- SrInPaO5 (C2/c): r2SCAN calculated minimum vertical gap between the valence and conduction bands 3.45 eV, calculated Eg (with SOC) 3.10 eV
- trigonal Ag2F9K3Pd (P-3m1): r2SCAN valence-band separation Ev1 − Ev2 0.00 eV
- GaVO3 (Pnma): r2SCAN+U shifted to the HSE06 gap refractive index along the a axis at 589 nm 2.47, b-axis refractive index at 589 nm 2.10, index of refraction for c-polarized light (589 nm) 2.33
- tetragonal Cu5FePd4 (P4/mmm): r2SCAN magnetization 0.31 T, spin polarization at EF -33 %